Calculated properties

1. In2GeTe4 (I-4): HSEsol computed band gap 1.0 eV
2. CuLa2S4 (P21/c): r²SCAN+rVV10 computed band gap 1.8 eV